Calculated properties

CaMg13 (Fm-3c, cubic) | r2SCAN | interband part of Im ε(ω) at a photon energy of 3 eV 3.6 | interband part of Im ε(ω) at a photon energy of 5 eV 0.63
SrAu2Ge2 (P4/nmm, tetragonal) | r2SCAN | interband part of Im ε(ω) at a photon energy of 0.5 eV 70 | interband part of Im ε(ω) at a photon energy of 0.75 eV 41 | interband part of Im ε(ω) at a photon energy of 1 eV 28 | interband part of Im ε(ω) at a photon energy of 1.25 eV 21 | interband part of Im ε(ω) at a photon energy of 1.5 eV 14 | interband part of Im ε(ω) at a photon energy of 2 eV 11